First-principles data

| formula | space group | system | functional | remark | result |
|---|---|---|---|---|---|
| tetragonal GeO2 | - | silicon-vacancy pair (Si_Ge–v_Ge), charge -2, spin 1, about C1 symmetry, nucleus: O with 2 Ge at 1.77 to 1.78 Å, 2.91 Å from the atom with the most spin | r2SCAN on HSE06 geometries | in a test radical the isotropic part was over 25% off the all-electron value | Fermi contact hyperfine coupling a_iso of ¹⁷O -5.12 MHz; ¹⁷O anisotropic hfi parameter (A∥ − a)/2 -3.07 MHz |
| the reaction CoCp(CO)2* → Co(cyclo[CCHCHCHCH])(CO)2* + H* on Co/Si-terminated CoSi(100) precovered with 14.1 Si per nm² | - | 1.56 nm² cell | optB88-vdW//rev-vdW-DF2 | the same calculation in rev-vdW-DF2 missed its lab check on clean surfaces' barriers; the surface itself rearranges; the barrier may be too high, as the path starts above the reactants' lowest state | forward activation barrier from the adsorbed reactant 1.42 eV |
| m-ZrO2 | - | calcium-tantalum pair (Ca_Zr–Ta_Zr), charge -2, spin 1/2, about C1 symmetry, nucleus: Zr with 7 O at 2.06 to 2.27 Å, 3.43 Å from the atom with the most spin | PBEsol on HSE06 geometries | not checked against measurements | quadrupole interaction constant eQV_zz/h for zirconium-91 -22.4 MHz |
| aqueous reaction of water with the HfO2 model cluster Hf(OH)3-OHf(OH)3 that breaks the Hf–O bond | - | hydrolytic cleavage in neat water with 2 additional explicit waters | LC-ωPBE-D3(BJ)/SMD//B3LYP-D4 | this method missed its lab check; includes the metal's uptake of water; the metal may hold too few waters; forms with a further bridge, which can be much lower, were left out | ΔG of the reactant complex vs. separated reactants (25 °C) -79.2 kJ/mol; Gibbs free energy of activation for Hf–O bond cleavage at 25 °C relative to the separated reactants -27.6 kJ/mol; Gibbs free energy of the product complex relative to the separated reactants at 25 °C -29.1 kJ/mol |
| clean Mo(110) surface | - | F atom (bonded to C; one of 3 alike) of intact adsorbed hexafluorobutadiene, 0.89 nm⁻² coverage | RPBE ΔSCF on r2SCAN+rVV10 geometries | not checked against measurements; at best metastable, as a reacted form is lower | ΔE_B(F 1s) + Φ(adsorbate-free surface), relative to the average over 3 F bonded to C in gaseous C4F6 -3.79 eV |
| the reaction CH2C(O)CHCC* → CHC(O)CHCC* + H* on Al/Ru-terminated RuAl(110) | - | - | r2SCAN+rVV10//rev-vdW-DF2 | the same calculation in rev-vdW-DF2 missed its lab check; the slab's lower magnetic state isn't used | forward activation barrier from the adsorbed reactant 0.69 eV |
| a-SiCN:H with 21 at.% H (modeled as Si46N32C26H28) | - | reaction Si-C + H2 → Si-H + H-C of one molecule with one Si-C bond, scission of one typical 1.96 Å bond, first shell of attacked Si: 3 N + 1 C, of departing C: 4 Si, Si–C–Si angles involving this bond 111°, 122° and 127° | transition-state theory on r2SCAN+rVV10 | not checked against measurements; the glass is a bond-switching model; other bonds change too; this glass's gap and easiest reactions may be those of defects; may be several orders of magnitude too high; no tunnelling or back reaction | base-10 logarithm of the unimolecular rate constant in s⁻¹ for reaction of the pre-reactive complex at 25 °C -28.5; log₁₀ k_eff (effective rate per bond in s⁻¹, equilibrium with 1 bar gas, 25 °C) -36.8 |
| Si2 Ti1 | Cmcm | migration of the phosphorus interstitial, host Si pushed off its site and replaced by P in the relaxed initial state | DFT (r2SCAN) | not checked against measurements; the lowest interstitial has a host atom off its site, which may take a high barrier to reach; in the undisturbed crystal it would dissolve less, bind to vacancies more strongly and perhaps move faster; a lower path may have been missed; reaching this path from the most stable site may cost more | migration barrier for 3D diffusion without ZPE correction 1.49 eV; ZPE-corrected migration barrier for 3D diffusion 1.49 eV |